- Mg3AsP (P2_1/m): r2SCAN+rVV10 Bader volume averaged over Mg sites 7.0 Å3, Bader volume averaged over As sites 48.9 Å3, Bader volume averaged over P sites 50.0 Å3
- NiRh3Ga2 (P-3m1): r2SCAN meta-GGA slope of ln(magnetic moment) vs. ln(volume) 0.53, modulus of hydrostatic compression 217 GPa
- Fr2Mn3Cl8 (C2/m): r2SCAN+U+rVV10 maximum spin moment within an atomic sphere 4.49 μ_B
- KCaPu2Br8 (P2/m): r2SCAN+rVV10 density of states at the Fermi energy including spin-orbit interaction 0.76 per eV per atom